r2SCAN+rVV10 run on Ca₃Cu₂O₄Br₂ (I4/mmm), at a temperature of 600 K finished: lattice thermal conductivity (a) = 2.9 W/(m K), lattice thermal conductivity (b) = 2.9 W/(m K)
r2SCAN run on Sm₂SiO₄Se (Pbcm), at a temperature of 600 K finished: lattice thermal conductivity (a) = 1.4 W/(m K), lattice thermal conductivity (b) = 2.0 W/(m K), lattice thermal conductivity (c) = 1.3 W/(m K)
r2SCAN run on half-Heusler TiNiSn (F-43m), at 600 K finished: lattice thermal conductivity = 8.5 W/(m K), isotopically pure lattice thermal conductivity = 8.7 W/(m K), lattice thermal conductivity in 100 nm grains = 5.5 W/(m K), lattice thermal diffusivity = 3.6 mm²/s, isochoric heat capacity = 2.37 MJ/(m³ K), heat capacity weighted anharmonic linewidth percent of frequency = 1.2
r2SCAN+rVV10 run on ordered Sr₀.₇₅Ca₀.₂₅Se (Cmmm), at a temperature of 600 K finished: lattice thermal conductivity (a) = 4.2 W/(m K), lattice thermal conductivity (b) = 3.9 W/(m K), lattice thermal conductivity (c) = 4.7 W/(m K)
r2SCAN run on Gd₃RuO₇ (Cmc2₁), at a temperature of 300 K finished: lattice thermal conductivity = 2.2 W/(m K), isotopically pure lattice thermal conductivity = 2.2 W/(m K), lattice thermal conductivity in 100 nm grains = 1.8 W/(m K), lattice thermal diffusivity = 0.87 mm²/s, isochoric heat capacity = 2.52 MJ/(m³ K), heat capacity weighted anharmonic linewidth percent of frequency = 4.2
r2SCAN run on SrCaZnP2 (Cmc21), at 300 K finished: lattice thermal conductivity = 3.2 W/(m K), isotopically pure lattice thermal conductivity = 3.2 W/(m K), lattice thermal conductivity in 100 nm grains = 2.2 W/(m K), lattice thermal diffusivity = 1.9 mm²/s, isochoric heat capacity = 1.65 MJ/(m³ K), heat capacity weighted anharmonic linewidth percent of frequency = 2.1
r2SCAN+U run on ErMn₂O₅ (Pbam), at a temperature of 600 K finished: lattice thermal conductivity = 4.4 W/(m K), isotopically pure lattice thermal conductivity = 4.4 W/(m K), lattice thermal conductivity in 100 nm grains = 3.2 W/(m K), lattice thermal diffusivity = 1.2 mm²/s, isochoric heat capacity = 3.54 MJ/(m³ K), heat capacity weighted anharmonic linewidth percent of frequency = 2.7
r2SCAN+U run on NiAu2GeO4 (P2/m), at 600 K finished: lattice thermal conductivity (a) = 6.6 W/(m K), lattice thermal conductivity (b) = 8.1 W/(m K), lattice thermal conductivity (c) = 9.7 W/(m K)